Simulation summary

ordered Ta0.25Nb0.75P (Cm, No. 8)
functional: RPA@r²SCAN
alloy formation enthalpy from the Cmcm parent compounds TaP and NbP: 2.053 meV/atom